Computed values

compound; symmetry; case; method; remark; result
Sr2HgB2O6; R-3m; -2% biaxial strain in the (0001) plane; r2SCAN; doubtful; directionally averaged hole effective mass (harmonic mean) 1.260 m₀
Cd₂Zn₄S₃Te₃; Cm; (001) biaxial strain, ε = +3%; PBE; -; "directionally averaged hole effective mass (harmonic mean) 0.203 m₀; strain energy 10.12 meV atom⁻¹; mean biaxial stress (tension positive) 1.993 GPa"
CsGeI₃; P4/mbm; -; LAK; -; directionally averaged hole effective mass (harmonic mean) 0.049 m₀
ordered SnSe₀.₂₅S₀.₇₅; Pm; -; PBEsol; -; directionally averaged hole effective mass (harmonic mean) 0.334 m₀